## Nb5Se4 (I4/m), structure optimized with r2SCAN
LAK results
Sharvin conductance per unit area through the (001) plane: 0.446 ×10¹⁵ S/m²
Sharvin conductance per unit area through the (100) plane: 0.314 ×10¹⁵ S/m²
Sharvin conductance per unit area through the (110) plane: 0.306 ×10¹⁵ S/m²
Sharvin conductance per unit area through the (101) plane: 0.439 ×10¹⁵ S/m²
Sharvin conductance per unit area through the (111) plane: 0.427 ×10¹⁵ S/m²

## CoW3B3 (Cmcm), crystal structure from r²SCAN, cell edges a, b, c in order of increasing length
r²SCAN results
Sharvin conductance per unit area through the (111) plane: 0.433 ×10¹⁵ S/m²

## AgScGe (P-62m), structure optimized with r2SCAN
LAK results
Sharvin conductance per unit area through the (0001) plane: 0.121 ×10¹⁵ S/m²
Sharvin conductance per unit area through the (10-10) plane: 0.0592 ×10¹⁵ S/m²
Sharvin conductance per unit area through the (11-20) plane: 0.0582 ×10¹⁵ S/m²
Sharvin conductance per unit area through the (10-11) plane: 0.108 ×10¹⁵ S/m²

## YZn3 (Pnma), r2SCAN structure, axes b < a < c
LAK results
Sharvin conductance per unit area through the (111) plane: 0.463 ×10¹⁵ S/m²

## BeIr5Mg2B2 (P4/mbm), structure optimized with r2SCAN
LAK results
Sharvin conductance per unit area through the (001) plane: 0.879 ×10¹⁵ S/m²
Sharvin conductance per unit area through the (100) plane: 0.420 ×10¹⁵ S/m²
Sharvin conductance per unit area through the (110) plane: 0.395 ×10¹⁵ S/m²
Sharvin conductance per unit area through the (101) plane: 0.854 ×10¹⁵ S/m²
Sharvin conductance per unit area through the (111) plane: 0.830 ×10¹⁵ S/m²

## YTe2 (P4/nmm), structure optimized with r2SCAN
r²SCAN results
remark: without dispersion, so weakly bound layers or chains may lie too far apart
Sharvin conductance per unit area through the (001) plane: 0.0116 ×10¹⁵ S/m²
Sharvin conductance per unit area through the (100) plane: 0.378 ×10¹⁵ S/m²
Sharvin conductance per unit area through the (110) plane: 0.311 ×10¹⁵ S/m²
Sharvin conductance per unit area through the (101) plane: 0.338 ×10¹⁵ S/m²
Sharvin conductance per unit area through the (111) plane: 0.293 ×10¹⁵ S/m²

## hcp calcium (P63/mmc)
HSE results
remark: not checked against measurements
Sharvin conductance per unit area through the (0001) plane: 0.540 ×10¹⁵ S/m²
Sharvin conductance per unit area through the (10-10) plane: 0.499 ×10¹⁵ S/m²
Sharvin conductance per unit area through the (11-20) plane: 0.502 ×10¹⁵ S/m²
Sharvin conductance per unit area through the (10-11) plane: 0.521 ×10¹⁵ S/m²
average Sharvin conductance per unit area over all plane orientations: 0.521 ×10¹⁵ S/m²

## lutetium monosilicide (LuSi) (Cmcm), r2SCAN-optimized geometry with lattice parameters c < a < b
r²SCAN results
Sharvin conductance per unit area through the (001) plane: 0.766 ×10¹⁵ S/m²
Sharvin conductance per unit area through the (100) plane: 0.227 ×10¹⁵ S/m²
Sharvin conductance per unit area through the (010) plane: 0.303 ×10¹⁵ S/m²
Sharvin conductance per unit area through the (110) plane: 0.244 ×10¹⁵ S/m²
Sharvin conductance per unit area through the (101) plane: 0.591 ×10¹⁵ S/m²
Sharvin conductance per unit area through the (011) plane: 0.724 ×10¹⁵ S/m²

## Y2ReC2 (Pnma), r2SCAN structure, axes b < a < c
r²SCAN with spin–orbit coupling results
Sharvin conductance per unit area through the (001) plane: 0.214 ×10¹⁵ S/m²
Sharvin conductance per unit area through the (100) plane: 0.308 ×10¹⁵ S/m²
Sharvin conductance per unit area through the (010) plane: 0.222 ×10¹⁵ S/m²
Sharvin conductance per unit area through the (110) plane: 0.281 ×10¹⁵ S/m²
Sharvin conductance per unit area through the (101) plane: 0.275 ×10¹⁵ S/m²
Sharvin conductance per unit area through the (011) plane: 0.248 ×10¹⁵ S/m²

## Ir3CaSi7 (R-3c), structure optimized with r2SCAN
r²SCAN results
Sharvin conductance per unit area through the (0001) plane: 0.185 ×10¹⁵ S/m²
Sharvin conductance per unit area through the (10-10) plane: 0.263 ×10¹⁵ S/m²
Sharvin conductance per unit area through the (11-20) plane: 0.266 ×10¹⁵ S/m²
Sharvin conductance per unit area through the (10-11) plane: 0.255 ×10¹⁵ S/m²

## Bi3Ba (Pm-3m), structure optimized with r2SCAN
HSE results
remark: without dispersion, so weakly bound layers or chains may lie too far apart; the lattice has imaginary phonons at 295 K in one or more functionals
Sharvin conductance per unit area through the (001) plane: 0.549 ×10¹⁵ S/m²
Sharvin conductance per unit area through the (110) plane: 0.543 ×10¹⁵ S/m²
Sharvin conductance per unit area through the (111) plane: 0.556 ×10¹⁵ S/m²

## SrPdIn (Pnma), r2SCAN structure, axes b < a < c
r²SCAN with spin–orbit coupling results
Sharvin conductance per unit area through the (111) plane: 0.456 ×10¹⁵ S/m²

## Be5Au (F-43m), structure optimized with r2SCAN
HSE results
Sharvin conductance per unit area through the (001) plane: 0.571 ×10¹⁵ S/m²
Sharvin conductance per unit area through the (110) plane: 0.557 ×10¹⁵ S/m²
Sharvin conductance per unit area through the (111) plane: 0.555 ×10¹⁵ S/m²

## orthorhombic PtSi (Pnma)
HSE results
remark: not checked against measurements; the lattice has imaginary phonons at 295 K in one or more functionals
Sharvin conductance per unit area through the (111) plane: 0.455 ×10¹⁵ S/m²
average Sharvin conductance per unit area over all plane orientations: 0.445 ×10¹⁵ S/m²

## IrScGe (Pnma), DFT-r2SCAN optimised structure, b_0 < a_0 < c_0
HSE results
remark: its Fermi surface is small, so slight doping could change this greatly
Sharvin conductance per unit area through the (001) plane: 0.0465 ×10¹⁵ S/m²
Sharvin conductance per unit area through the (100) plane: 0.0394 ×10¹⁵ S/m²
Sharvin conductance per unit area through the (010) plane: 0.0490 ×10¹⁵ S/m²
Sharvin conductance per unit area through the (110) plane: 0.0463 ×10¹⁵ S/m²
Sharvin conductance per unit area through the (101) plane: 0.0447 ×10¹⁵ S/m²
Sharvin conductance per unit area through the (011) plane: 0.0508 ×10¹⁵ S/m²

## Rh4Pb5 (Fmmm), r2SCAN structure, axes a < b < c
GGA-PBEsol results
Sharvin conductance per unit area through the (111) plane: 0.253 ×10¹⁵ S/m²

## Cu4Y3Si4 (Immm), crystal structure from r²SCAN, cell edges a, b, c in order of increasing length
GGA-PBEsol results
Sharvin conductance per unit area through the (001) plane: 0.187 ×10¹⁵ S/m²
Sharvin conductance per unit area through the (100) plane: 0.307 ×10¹⁵ S/m²
Sharvin conductance per unit area through the (010) plane: 0.236 ×10¹⁵ S/m²
Sharvin conductance per unit area through the (110) plane: 0.309 ×10¹⁵ S/m²
Sharvin conductance per unit area through the (101) plane: 0.301 ×10¹⁵ S/m²
Sharvin conductance per unit area through the (011) plane: 0.239 ×10¹⁵ S/m²

## Ti5Si3 (P63/mcm)
TASK results
remark: not checked against measurements
Sharvin conductance per unit area through the (0001) plane: 0.402 ×10¹⁵ S/m²
Sharvin conductance per unit area through the (10-10) plane: 0.276 ×10¹⁵ S/m²
Sharvin conductance per unit area through the (11-20) plane: 0.274 ×10¹⁵ S/m²
Sharvin conductance per unit area through the (10-11) plane: 0.375 ×10¹⁵ S/m²
average Sharvin conductance per unit area over all plane orientations: 0.338 ×10¹⁵ S/m²

## FeB-type hafnium monosilicide
LAK results
remark: not checked against measurements
Sharvin conductance per unit area through the (001) plane: 0.215 ×10¹⁵ S/m²
Sharvin conductance per unit area through the (100) plane: 0.232 ×10¹⁵ S/m²
Sharvin conductance per unit area through the (010) plane: 0.251 ×10¹⁵ S/m²
Sharvin conductance per unit area through the (110) plane: 0.243 ×10¹⁵ S/m²
Sharvin conductance per unit area through the (101) plane: 0.225 ×10¹⁵ S/m²
Sharvin conductance per unit area through the (011) plane: 0.243 ×10¹⁵ S/m²

## Cu4CaP2 (P42/mnm), structure optimized with r2SCAN
r²SCAN results
Sharvin conductance per unit area through the (001) plane: 0.314 ×10¹⁵ S/m²
Sharvin conductance per unit area through the (100) plane: 0.177 ×10¹⁵ S/m²
Sharvin conductance per unit area through the (110) plane: 0.181 ×10¹⁵ S/m²
Sharvin conductance per unit area through the (101) plane: 0.308 ×10¹⁵ S/m²
Sharvin conductance per unit area through the (111) plane: 0.297 ×10¹⁵ S/m²

## Ru2LaSi2 (I4/mmm), structure optimized with r2SCAN
HSE results
Sharvin conductance per unit area through the (001) plane: 0.593 ×10¹⁵ S/m²
Sharvin conductance per unit area through the (100) plane: 0.330 ×10¹⁵ S/m²
Sharvin conductance per unit area through the (110) plane: 0.350 ×10¹⁵ S/m²
Sharvin conductance per unit area through the (101) plane: 0.383 ×10¹⁵ S/m²
Sharvin conductance per unit area through the (111) plane: 0.355 ×10¹⁵ S/m²

## CuAu3 (Pm-3m)
HSE results
remark: not checked against measurements
Sharvin conductance per unit area through the (001) plane: 0.670 ×10¹⁵ S/m²
Sharvin conductance per unit area through the (110) plane: 0.711 ×10¹⁵ S/m²
Sharvin conductance per unit area through the (111) plane: 0.698 ×10¹⁵ S/m²
average Sharvin conductance per unit area over all plane orientations: 0.694 ×10¹⁵ S/m²

## CuLaSb2 (P4/nmm), structure optimized with r2SCAN
r²SCAN with spin–orbit coupling results
remark: without dispersion, so weakly bound layers or chains may lie too far apart
Sharvin conductance per unit area through the (001) plane: 0.0959 ×10¹⁵ S/m²
Sharvin conductance per unit area through the (100) plane: 0.427 ×10¹⁵ S/m²
Sharvin conductance per unit area through the (110) plane: 0.367 ×10¹⁵ S/m²
Sharvin conductance per unit area through the (101) plane: 0.397 ×10¹⁵ S/m²
Sharvin conductance per unit area through the (111) plane: 0.354 ×10¹⁵ S/m²

## zirconium monochloride (ZrCl) (R-3m), structure optimized with r2SCAN
r²SCAN results
remark: without dispersion, so weakly bound layers or chains may lie too far apart; the lattice has imaginary phonons at 295 K in one or more functionals
Sharvin conductance per unit area through the (0001) plane: 0.00824 ×10¹⁵ S/m²
Sharvin conductance per unit area through the (10-10) plane: 0.0894 ×10¹⁵ S/m²
Sharvin conductance per unit area through the (11-20) plane: 0.0896 ×10¹⁵ S/m²
Sharvin conductance per unit area through the (10-11) plane: 0.0889 ×10¹⁵ S/m²

## In2Ca2SrGe (Cmcm), crystal structure from r²SCAN, cell edges a, b, c in order of increasing length
r²SCAN results
Sharvin conductance per unit area through the (111) plane: 0.341 ×10¹⁵ S/m²

## safflorite (cobalt diarsenide) (Pnnm), r2SCAN-optimized geometry with lattice parameters c < a < b
LAK results
Sharvin conductance per unit area through the (001) plane: 0.522 ×10¹⁵ S/m²
Sharvin conductance per unit area through the (100) plane: 0.200 ×10¹⁵ S/m²
Sharvin conductance per unit area through the (010) plane: 0.203 ×10¹⁵ S/m²
Sharvin conductance per unit area through the (110) plane: 0.199 ×10¹⁵ S/m²
Sharvin conductance per unit area through the (101) plane: 0.452 ×10¹⁵ S/m²
Sharvin conductance per unit area through the (011) plane: 0.461 ×10¹⁵ S/m²

## In4NiCa (Cmcm), r²SCAN geometry, a < c < b setting
HSE results
Sharvin conductance per unit area through the (001) plane: 0.453 ×10¹⁵ S/m²
Sharvin conductance per unit area through the (100) plane: 0.556 ×10¹⁵ S/m²
Sharvin conductance per unit area through the (010) plane: 0.383 ×10¹⁵ S/m²
Sharvin conductance per unit area through the (110) plane: 0.549 ×10¹⁵ S/m²
Sharvin conductance per unit area through the (101) plane: 0.530 ×10¹⁵ S/m²
Sharvin conductance per unit area through the (011) plane: 0.456 ×10¹⁵ S/m²

## Ag2BaAs2 (I4/mmm), structure optimized with r2SCAN
r²SCAN with spin–orbit coupling results
Sharvin conductance per unit area through the (001) plane: 0.245 ×10¹⁵ S/m²
Sharvin conductance per unit area through the (100) plane: 0.159 ×10¹⁵ S/m²
Sharvin conductance per unit area through the (110) plane: 0.169 ×10¹⁵ S/m²
Sharvin conductance per unit area through the (101) plane: 0.170 ×10¹⁵ S/m²
Sharvin conductance per unit area through the (111) plane: 0.173 ×10¹⁵ S/m²

## CuTe2 (Pa-3), r2SCAN structure
LAK results
Sharvin conductance per unit area through the (001) plane: 0.369 ×10¹⁵ S/m²
Sharvin conductance per unit area through the (110) plane: 0.374 ×10¹⁵ S/m²
Sharvin conductance per unit area through the (111) plane: 0.381 ×10¹⁵ S/m²

## CdMo6Se8 (R-3), r2SCAN structure
r²SCAN results
Sharvin conductance per unit area through the (0001) plane: 0.178 ×10¹⁵ S/m²
Sharvin conductance per unit area through the (10-10) plane: 0.159 ×10¹⁵ S/m²
Sharvin conductance per unit area through the (11-20) plane: 0.157 ×10¹⁵ S/m²
Sharvin conductance per unit area through the (10-11) plane: 0.165 ×10¹⁵ S/m²

## Al2CaGe2 (P-3m1), structure optimized with r2SCAN
HSE results
remark: its Fermi surface is small, so slight doping could change this greatly
Sharvin conductance per unit area through the (0001) plane: 0.00962 ×10¹⁵ S/m²
Sharvin conductance per unit area through the (10-10) plane: 0.0177 ×10¹⁵ S/m²
Sharvin conductance per unit area through the (11-20) plane: 0.0179 ×10¹⁵ S/m²
Sharvin conductance per unit area through the (10-11) plane: 0.0166 ×10¹⁵ S/m²

## Heusler InNi2Mg, structure optimized with r2SCAN
HSE results
Sharvin conductance per unit area through the (001) plane: 0.961 ×10¹⁵ S/m²
Sharvin conductance per unit area through the (110) plane: 0.978 ×10¹⁵ S/m²
Sharvin conductance per unit area through the (111) plane: 1.02 ×10¹⁵ S/m²